Computed values

compound, symmetry, system, functional, calculated band gap [eV], expt.
ramsdellite titanium(IV) oxide, -, -1.2% [001] uniaxial strain, DFT-HSE06, 4.14, "unstrained TiO2 (anatase, I41/amd): band gap = 3.2 eV (bulk)"
CrMoPAs3, "Cm, monoclinic", -, DFT-HSE06, 0.00, -
Mn2FePtNi2, "P4mm, tetragonal", -, DFT (LDA), 0.00, -
ScAgHfS4, "Imma, orthorhombic", -, DD-PBE0, 1.34, -
NaLaIn2I6, "R3, rhombohedral", -, SCAN, 2.99, -
HgMg3S3Te, "P3m1, trigonal", -, ωB97X, 5.12, -
MnGa2S2Se2, "P1, triclinic", -, DFT-HSE06, 2.81, -
C10H5FN2, "P-1, triclinic", under 1.5 GPa, DD-RSH-CAM, 4.12, -
InAl3N2As2, "Cmm2, orthorhombic", fixed InGa3N2As2 cell, DFT-HSE06, 0.00, -
TiNiAl6, "C2/m, monoclinic", "C2/m ordering, 83% unlike pairs", HSE12s, 0.00, -
Ni2CuIn, "P4/mmm, tetragonal", -, SCAN+rVV10, 0.00, -
VAu4, "C2/m, monoclinic", +3.6% shear deformation between [010] and [100], DFT-HSE06, 0.00, -
Cs2TeO2F4, I4/mmm, at 1 GPa, DFT-r2SCAN, 3.96, -
Pb2La2ZnW2O12, "R-3, rhombohedral", -, HSE03, 3.84, -
Ca2BO3F, "R-3c, rhombohedral", fixed Cd2BO3F cell, DFT-HSE06, 5.30, -
FePt3, "I4/mmm, tetragonal", "biaxial ε∥ = +1.5%, (001) plane", DFT-HSE06, 0.00, -